First-principles data

- non-crystalline InGaZnO₄, O atom (bonded to 3 In; 3.45 Å from the defect) at an O vacancy (charge 0; the missing O was bonded to 3 In and 1 Zn; nearest metals Zn at 1.6 Å, In at 1.6 Å, In at 2.3 Å, In at 2.5 Å and Ga at 3.6 Å): DFT (r2SCAN) (remark: such values missed their lab check; a learned potential made the glass) quadrupole coupling C_Q of ¹⁷O 4.97 MHz, field-gradient asymmetry η 0.40